PBE0 gives BaSb2AlGaO7 [R3] (remark: doubtful: it includes the strain energy of another functional's geometry) an energy of mixing from BaSb2Al2O7 and BaSb2Ga2O7 in the R32 structure of -0.074 meV/atom.